DFT results

With r²SCAN, we obtain for PbSiSb2 [P3m1, trigonal] (remark: doubtful) an average vF of 8.159 10⁵ m/s.
With GGA-PBE, we obtain for CuInTe2 [I-42d] (+2.25% biaxial strain in the (110) plane) a strain along the (110) plane normal of -1.542 %.
Calculations on Mn3FeSn2O8 [C2/m, monoclinic] with PBE+U yield an a of 10.91 angstrom, a b of 6.349 angstrom, a lattice parameter c of 6.323 angstrom and a β angle of the conventional unit cell of 125.3 degrees.
Calculations on In5Ga2Sb7 [R3m] with GGA-PBE yield an atomic volume of 35 Å^3/atom.